Simulation summary

| crystal | case | method | remark | energy of the transition state less that on the clean surface, both relative to the gas [eV] |
|---|---|---|---|---|
| the reaction HCOOH* → HCO* + OH* on Rh(111) precovered with 1.3 (Cp) per nm² | 1.57 nm² cell | RPBE//rev-vdW-DF2 | the clean surface's cell may differ in width | -0.04 |
| reaction Pt(CH3)3(Cp)* → Pt(cyclo[CCHCHCHCH])(CH3)3* + H* on Si-terminated PtSi(011) (axes b < a < c) precovered with 5.7 I per nm² | supercell area of 1.58 nm² | optB88-vdW//rev-vdW-DF2 | the same calculation in rev-vdW-DF2 missed its lab check on clean surfaces' barriers; the layer rearranges into a higher form than its reference, and a lower one may exist; it binds differently on the clean surface | 1.54 |
| the reaction RhCl(CO)2* → RhCl(CO)* + CO* on Al/Rh-terminated RhAl(110) precovered with 5.9 CH3 per nm² | 1.01 nm² cell | r2SCAN+rVV10//rev-vdW-DF2 | the same calculation in rev-vdW-DF2 missed its lab check on clean surfaces' barriers | 0.81 |
| AlH(CH3)2* → Al(CH3)2* + H* on Al-terminated RuAl(100) with 3.1 Cp nm⁻² preadsorbed | supercell area of 1.61 nm² | optB88-vdW//rev-vdW-DF2 | the same calculation in rev-vdW-DF2 missed its lab check on clean surfaces' barriers; it binds differently on the clean surface; the clean surface's cell may differ in width | 0.82 |
| HCOOH(ads) → HCOO(ads) + H(ads) on Ru(10-15) at a C2H5 precoverage of 5.9 nm⁻² | supercell area of 1.35 nm² | optB88-vdW//rev-vdW-DF2 | the same calculation in rev-vdW-DF2 missed its lab check on clean surfaces' barriers; the layer has a lower arrangement that the search missed; the layer rearranges into a higher form than its reference, and a lower one may exist; the search may have missed a lower arrangement of the layer | 0.61 |
| elementary step Co(CO)3(NO)* → Co(CO)3* + NO* on CoAl(110) (Al/Co termination) precovered with 4.4 CH3 per nm² | supercell area of 0.91 nm² | rev-vdW-DF2 | this method missed its lab check on clean surfaces' barriers; the barrier may be too high, as the path starts above the reactants' lowest state; the saddle has no imaginary mode on a rigid slab; the layer rearranges into a higher form than its reference, and a lower one may exist; the clean surface's value is doubtful | 1.01 |
| reaction Cu(dmap)2* → Cu(dmap)* + dmap* on Al-terminated θ-CuAl2(001) precovered with 3.8 CH3 per nm² | 1.83 nm² cell, dmap: 1-dimethylamino-2-propoxide | rev-vdW-DF2 | this method missed its lab check on clean surfaces' barriers; the saddle has no imaginary mode on a rigid slab; the surface itself rearranges; the layer rearranges into a higher form than its reference, and a lower one may exist; the search may have missed a lower arrangement of the layer; the clean surface was searched harder than the layer; the clean surface's value is doubtful | 0.12 |
| Nb(CH3)3Cl2* → Nb(CH3)2Cl2* + CH3* on I-precovered, Si-terminated NbSi2(10-12) (5.2 I/nm²) | supercell area of 1.53 nm² | optB88-vdW//rev-vdW-DF2 | the same calculation in rev-vdW-DF2 missed its lab check on clean surfaces' barriers; the layer rearranges into a higher form than its reference, and a lower one may exist; it binds differently on the clean surface | 3.06 |
| the reaction Mo((CH3)3CN)2(N(CH3)2)2* → Mo((CH3)3CN)(N(CH3)2)2* + (CH3)3CN* on Si-terminated tetragonal MoSi2(112) precovered with 3.6 I per nm² | 1.65 nm² cell | r2SCAN+rVV10//rev-vdW-DF2 | the same calculation in rev-vdW-DF2 missed its lab check on clean surfaces' barriers; the surface itself rearranges; the clean surface was searched harder than the layer; it binds differently on the clean surface; the clean surface's value is doubtful | 0.99 |
| step MoO2F2* + Zn* → MoO2F* + ZnF* on Mo(110) with a preadsorbed Zn coverage of 14.3 nm⁻² | supercell area of 1.12 nm² | RPBE//rev-vdW-DF2 | the clean surface's value is doubtful; the barrier may be too low, as DFT didn't follow the whole path; only an estimate, as no saddle converged | 3.01 |
| the reaction Si2Cl6* → 2 SiCl3* on Si-terminated TaSi2(10-12) precovered with 17.7 Ta per nm² | 1.53 nm² cell | RPBE//rev-vdW-DF2 | the layer has a lower arrangement that the search missed; only an estimate, as no saddle converged; a reactant or product has no intact minimum; it binds differently on the clean surface | -2.00 |
| adsorbed Co(CO)3(NO) splitting into adsorbed Co(CO)2(NO) and adsorbed CO on the Si-terminated (111) facet of CoSi2, precovered with 2.7 N(CH3)2 nm⁻² | supercell area of 1.12 nm² | RPBE//rev-vdW-DF2 | DFT didn't follow the whole path; the clean surface's value is doubtful; it binds differently on the clean surface | 0.81 |
| transfer of one chlorine atom from Al(CH3)2Cl* to the surface, leaving Al(CH3)2*, on NiAl(110) (Al/Ni-terminated, 7.5 preadsorbed CH3/nm²) | supercell area of 0.94 nm² | RPBE//rev-vdW-DF2 | the layer has a lower arrangement that the search missed; the barrier may be far too high, as the path may not begin at the reactant's lowest pose; the layer rearranges into a higher form than its reference, and a lower one may exist; it binds differently on the clean surface | 1.87 |
| reaction Ni(iPr-amd)2* → Ni(CH3CH(CH3)NC(CH2)NCH(CH3)CH3)(iPr-amd)* + H* on Ni/Si-terminated NiSi(111) precovered with 3.9 Cl per nm² | 1.54 nm² cell, iPr-amd: N,N'-diisopropylacetamidinate | r2SCAN+rVV10//rev-vdW-DF2 | the same calculation in rev-vdW-DF2 missed its lab check on clean surfaces' barriers; the saddle has no imaginary mode on a rigid slab; the surface itself rearranges; the layer rearranges into a higher form than its reference, and a lower one may exist; the search may have missed a lower arrangement of the layer; the clean surface was searched harder than the layer; it binds differently on the clean surface | 1.57 |
| reaction Ti(N(CH3)2)2Cl2* → Ti(N(CH3)2)Cl2* + N(CH3)2* on Al-terminated γ-TiAl(110) precovered with 3.7 N(CH3)2 per nm² | supercell area of 1.37 nm² | r2SCAN+rVV10//rev-vdW-DF2 | the same calculation in rev-vdW-DF2 missed its lab check on clean surfaces' barriers; the layer rearranges into a higher form than its reference, and a lower one may exist; the slab's lower magnetic state isn't used; it binds differently on the clean surface | 3.40 |
| reaction Ru(C6H6)* → Ru(cyclo[CCHCHCHCHCH])* + H* on Ru/Si-terminated CsCl-type RuSi(110) precovered with 14.4 Si per nm² | supercell area of 0.97 nm² | r2SCAN+rVV10//rev-vdW-DF2 | the same calculation in rev-vdW-DF2 missed its lab check on clean surfaces' barriers; the surface itself rearranges; the barrier may be too low, as DFT didn't follow the whole path; it binds differently on the clean surface | -0.49 |